Task: estimate the r²SCAN result for a Ga atom (bonded to 5 O; 3.63 Å from the defect) at interstitial H (charge -1; as a hydroxyl; nearest metals In at 2.5 Å, Ga at 2.6 Å, Ga at 2.6 Å, In at 3.0 Å and Ga at 3.2 Å) in amorphous In-Ga oxide (In:Ga = 1:5) (remark: not checked against measurements; a learned potential made the glass; metals trap two of the electrons, and in HSE06 such forms are almost never as stable as charge +1; without the cell's charged background, about 0.2 eV higher per unit of positive charge; with the core hole its sign may differ).
Answer: initial-state Ga 1s binding-energy shift (relative to its element's mean in the defect-free film) 0.79 eV and initial-state Ga 1s binding-energy shift (relative to the same atom without the defect) 0.02 eV

Q: What does DD-PBE0 on HSE06 geometries give for gallium incorporated on the tin sublattice neighboring an interstitial hydrogen atom in rutile stannic oxide (charge +1, spin 1/2, about C1 symmetry, nucleus: H with 1 O at 0.98 Å, part of the defect, 2.45 Å from the atom with the most spin)?
A: The isotropic ¹H hyperfine coupling a is 0.23 MHz, the axial ¹H hyperfine coupling b (A∥ = a + 2b) is 4.85 MHz and the net spin on the atom (in its Voronoi cell) is 0.002 electrons.

Q: What does r2SCAN+rVV10 give for the reaction Zr* + F* + HCOOH(g) → Zr(HCOO)* + HF(g) at the added Zr atom (originally bonded to 6 F) on β-ZrF4(100) with one added ZrF4 unit (1.54 nm² cell) (remark: not checked against measurements)?
A: The reaction energy of the ligand's uptake is -0.42 eV.

Q: What does r2SCAN+rVV10 give for the ligand transfer F* + TiCl4 → Cl* + TiFCl3, which hands Cl to a top Hf atom (originally bonded to 5 F and 3 O; already with 1 Cl in place of as many F) on m-HfO₂(-111) fluorinated to 18.3 F per nm² (in-plane supercell area: 1.31 nm2) (remark: not checked against measurements; the starting surface has a lower form; the surface is metastable, as it has a lower form)?
A: The energy of the most strongly bound state found (relative to the separated reactants) is -1.15 eV.

Q: What does r2SCAN ΔSCF on HSE06 geometries give for an N atom (bonded to 1 Si at 1.78 Å, 1 Al at 1.99 Å and 2 Ga at 2.01 to 2.02 Å; bonded to the added Si; 1.3 Å into the Al0.25Ga0.75N from the interface at the metal face (0001) of Al0.25Ga0.75N) at a Ga dangling bond (backed by three N) with Si in place of the Ga (charge +1; spin moment 1 μB; 0.8 Å into the Al0.25Ga0.75N from the interface at the metal face (0001) of Al0.25Ga0.75N) in a stack of SiO₂ on polar-face Al₀.₂₅Ga₀.₇₅N (remark: atoms' shifts narrowly missed their lab check; one small model of the interface; the mean of any spin-split line)?
A: The core-level N 1s binding-energy shift (relative to the mean line inside the Al0.25Ga0.75N without the defect) is 0.97 eV.

Q: What does HSE06 on r2SCAN geometries give for an In atom (neighbours O at 2.07, 2.11, 2.21 and 2.24 Å; H at 1.75 Å; nearest metal Zn at 3.25 Å; 1.75 Å from the defect) at an O vacancy holding two H (charge 0; as two H on metals; the missing O was bonded to 4 In; nearest metals In at 2.1 Å, In at 2.3 Å, In at 2.4 Å, In at 2.8 Å and Zn at 3.7 Å) in amorphous In-Zn-O with In:Zn = 2:1 (remark: such values missed their lab check, which had only other elements; a learned potential made the glass)?
A: The quadrupole coupling C_Q of ¹¹⁵In is -222 MHz and the field-gradient asymmetry η is 0.79.

Task: estimate the RPBE//r2SCAN+rVV10 result for the reaction O(surface) + 2 HCl(g) → 2 Cl(surface) + H2O(g) on initially bare monoclinic WO3(001), after replacing 5.5 O per nm² by 2 Cl each (1.08 nm² cell) (remark: not checked against measurements; a rebuilt layer, which a real surface needn't reach).
Answer: mean reaction energy (from zero up to this coverage) 0.59 eV and mean reaction energy (from 3.7 per nm² up to this coverage) 1.12 eV

Q: What does r2SCAN+rVV10 on rescaled r2SCAN geometries give for an interstitial chlorine atom in tantalum heminitride (Ta₂N) [P-31m, no. 162] (alternative low-energy Cl site with 6 Ta + 1 N neighbours, host N atoms pushed off their lattice sites, 2.06 Å from the closest ideal Ta site) (remark: not checked against measurements; the lowest interstitial has a host atom off its site, which may take a high barrier to reach)?
A: The relative energy (above r2SCAN's most stable site, which has Cl next to 6 Ta and 1 N, host N displaced off the lattice sites; without zero-point energy) is 0.07 eV.